DFT results

Compound & Case & Method & Remark & Relative IS energy (reference: neutral dangling bond alone + H₂ gas + hole at E_v of GaN) [eV] \\
\hline
three-Ga-backed N dangling-bond trap near the Al₂SiO₅-on-GaN(0001) interface & 1.1 Å into the GaN from interface 2, the N face, (000-1), of GaN against Al2SiO5, total charge +1, reaction: among the atoms of N-H + H on an anion, a step that breaks N-H and O-H and forms N-H and O-H & HISS & one path at one site in one model; the reactants have a lower arrangement; not checked against measurements & -4.70 \\